cubic PtBiSb (space group P2_13) by r2SCAN+rVV10 → shear modulus 50 GPa, Young's modulus 130 GPa
rhombohedral LiSbTe2 (space group R-3m), (10-14) slab by DFT-r2SCAN → ionization energy 4.62 eV
orthorhombic ZnCrF7 (space group Imma) by r2SCAN+rVV10 → density 3.53 g/cm³, energy above competing phases 20 meV/atom, cohesive energy 3.75 eV/atom
monoclinic Cu17S8 (space group P2) by DFT-r2SCAN → formation energy -0.12 eV/atom
chalcopyrite MgSnAs2 by DFT-HSE06 → calculated least direct gap 1.24 eV
tetragonal magnesium acetylide (space group P4_2/mnm) by DFT-r2SCAN → bulk modulus 83 GPa
TlRe8Te8Se8Cl31 (space group P1) by HSE06+D3 → net magnetic moment 0.00 μB/atom
tetragonal Co3BeAl2 (space group P4/mmm) by DFT-r2SCAN → calculated band gap 0.00 eV